{"compound": "ordered Sn0.8Ge0.2Te", "space_group": "#166", "method": "PBE0", "calculated band gap [eV]": 0.68}
{"compound": "BaCdPt2Ga", "space_group": "#119", "method": "SevenNet-l3i5 (machine-learned potential)", "G_VRH [GPa]": 15.58, "VRH-averaged elastic modulus E [GPa]": 43.68, "second-order elastic constant C11 [GPa]": 86.98, "second-order elastic constant C12 [GPa]": 59.98, "second-order elastic constant C13 [GPa]": 70.31, "second-order elastic constant C33 [GPa]": 95.81}